Calculated properties

## dissociation of AsOCl⁻ into AsCl⁻ and O in the gas phase
ωB97M-V//ωB97X-D3(BJ) results
remark: not checked against measurements
0 K dissociation energy: 5.51 eV

## the gas-phase dissociation FeBr2(CO)2⁺ → FeBr2(CO)⁺ + CO
ωB97M-V//ωB97X-D3(BJ) results
remark: not checked against measurements; a ground state's spin is unsure
0 K dissociation energy: 0.94 eV

## gas-phase dissociation MoCl3(OtBu)⁻ → MoCl2(OtBu)⁻ + Cl
ωB97M-V//ωB97X-D3(BJ) results
remark: not checked against measurements
0 K dissociation energy: 4.06 eV

## the gas-phase dissociation BCl(OEt)⁻ (in loosely held pieces) → BCl + OEt⁻
ωB97M-V//ωB97X-D3(BJ) results
remark: not checked against measurements
0 K dissociation energy: 3.72 eV

## gas-phase dissociation SiF4(NHMe2)⁻ (in loosely held pieces) → SiF3(NHMe2)⁻ (as loosely held pieces) + F
ωB97M-V//ωB97X-D3(BJ) results
remark: not checked against measurements; the ion is at best metastable; a dipole-bound anion wouldn't show in this basis
0 K dissociation energy: 4.06 eV

## gas-phase reaction Hf(O)H⁻ → HfO + H⁻
ωB97M-V//ωB97X-D3(BJ) results
remark: not checked against measurements
0 K dissociation energy: 2.89 eV

## neutral loss of H from rearranged gaseous V(O)H2⁺ yielding the fragment ion V(O)H⁺
ωB97M-V//ωB97X-D3(BJ) results
remark: not checked against measurements
0 K dissociation energy: 3.26 eV

## the gas-phase dissociation AlCl3(SMe2)⁻ (in loosely held pieces) → AlCl2(SMe2)⁻ (as loosely held pieces) + Cl
ωB97M-V//ωB97X-D3(BJ) results
remark: not checked against measurements
0 K dissociation energy: 4.61 eV

## gas-phase dissociation HfCp2Br⁻ → HfCp2 + Br⁻
ωB97M-V//ωB97X-D3(BJ) results
remark: not checked against measurements; a ground state's spin is unsure
0 K dissociation energy: 2.03 eV

## breakup of the free Sc(OH)⁺ cation into a neutral Sc atom and the fragment ion OH⁺
ωB97M-V//ωB97X-D3(BJ) results
remark: not checked against measurements; unsure, as CCSD(T) disagrees
0 K dissociation energy: 11.64 eV

## the gas-phase dissociation Hf(OtBu)2⁻ → Hf(OtBu) + OtBu⁻
ωB97M-V//ωB97X-D3(BJ) results
remark: not checked against measurements
0 K dissociation energy: 3.66 eV

## the gas-phase dissociation HfCp(NMe2)2⁺ → HfCp(NMe2) + NMe2⁺
ωB97M-V//ωB97X-D3(BJ) results
remark: not checked against measurements; spin-contaminated; a ground state's spin is unsure; the ion is taken intact, though it has a lower isomer
0 K dissociation energy: 7.48 eV

## the gas-phase dissociation PdCpF⁺ → PdCp + F⁺
ωB97M-V//ωB97X-D3(BJ) results
remark: not checked against measurements; a structure keeps a stray imaginary mode
0 K dissociation energy: 13.10 eV

## dissociation of NbF5(C2H4)⁻ into NbF4(C2H4)⁻ and F in the gas phase
ωB97M-V//ωB97X-D3(BJ) results
remark: not checked against measurements
0 K dissociation energy: 4.72 eV

## the gas-phase dissociation GaH3⁺ (in loosely held pieces) → GaH2 + H⁺
ωB97M-V//ωB97X-D3(BJ) results
remark: not checked against measurements
0 K dissociation energy: 6.61 eV

## gas-phase dissociation i-Si4H10⁺ → Si(SiH3)3⁺ + H
ωB97M-V//ωB97X-D3(BJ) results
remark: not checked against measurements
0 K dissociation energy: 1.80 eV

## the gas-phase dissociation SiMeI2⁺ → SiMeI⁺ + I
ωB97M-V//ωB97X-D3(BJ) results
remark: not checked against measurements
0 K dissociation energy: 3.16 eV

## dissociation of LiCl⁻ into Li and Cl⁻ in the gas phase
ωB97M-V//ωB97X-D3(BJ) results
remark: not checked against measurements
0 K dissociation energy: 1.68 eV

## gas-phase dissociation SiMe3(NCO)⁻ → SiMe3⁻ + NCO
ωB97M-V//ωB97X-D3(BJ) results
remark: not checked against measurements; the ion is at best metastable; a dipole-bound anion wouldn't show in this basis
0 K dissociation energy: 3.85 eV

## gas-phase dissociation SiF2(OEt)⁺ → SiF(OEt)⁺ + F
ωB97M-V//ωB97X-D3(BJ) results
remark: not checked against measurements
0 K dissociation energy: 6.10 eV

## gas-phase dissociation CF3CF=CHF⁺ → CF3CCHF + F⁺, parent molecule: (Z)-1,2,3,3,3-pentafluoropropene
ωB97M-V//ωB97X-D3(BJ) results
remark: not checked against measurements
0 K dissociation energy: 12.28 eV

## gas-phase dissociation GaCl2(OtBu)⁺ → GaCl(OtBu) + Cl⁺
ωB97M-V//ωB97X-D3(BJ) results
remark: not checked against measurements
0 K dissociation energy: 7.70 eV

## the gas-phase dissociation NHSiMe3⁻ → (CH3)3SiN + H⁻, parent molecule: trimethylsilylaminyl radical
ωB97M-V//ωB97X-D3(BJ) results
remark: not checked against measurements
0 K dissociation energy: 5.10 eV

## dissociation of Si2HCl5⁻ into SiHCl2SiCl2⁻ and Cl in the gas phase, parent molecule: pentachlorodisilane
ωB97M-V//ωB97X-D3(BJ) results
remark: not checked against measurements
0 K dissociation energy: 2.61 eV

## gas-phase dissociation SnMe(vinyl)⁻ → SnMe + C2H3⁻
ωB97M-V//ωB97X-D3(BJ) results
remark: not checked against measurements
0 K dissociation energy: 2.94 eV

## the gas-phase dissociation XeF2⁻ → XeF + F⁻
ωB97M-V//ωB97X-D3(BJ) results
remark: not checked against measurements
0 K dissociation energy: 1.53 eV

## gas-phase dissociation RhMe(CO)2⁻ → RhMe(CO)⁻ + CO
ωB97M-V//ωB97X-D3(BJ) results
remark: not checked against measurements
0 K dissociation energy: 1.21 eV

## the gas-phase dissociation ScCl2(OiPr)⁻ → ScCl2⁻ + OiPr
ωB97M-V//ωB97X-D3(BJ) results
remark: not checked against measurements
0 K dissociation energy: 4.74 eV

## gas-phase dissociation ZnEt2(OMe2)⁺ → ZnEt2⁺ + Me2O
ωB97M-V//ωB97X-D3(BJ) results
remark: not checked against measurements
0 K dissociation energy: 1.11 eV

## gas-phase dissociation MoO2(NEt2)⁺ → MoO(NEt2) + O⁺
ωB97M-V//ωB97X-D3(BJ) results
remark: not checked against measurements
0 K dissociation energy: 12.34 eV

## gas-phase dissociation ZnCl2(NHMe2)⁺ (in loosely held pieces) → ZnCl(NHMe2)⁺ + Cl
ωB97M-V//ωB97X-D3(BJ) results
remark: not checked against measurements
0 K dissociation energy: 1.63 eV

## gas-phase dissociation SiF2(NHMe)⁺ → SiF2⁺ + NHMe
ωB97M-V//ωB97X-D3(BJ) results
remark: not checked against measurements
0 K dissociation energy: 5.71 eV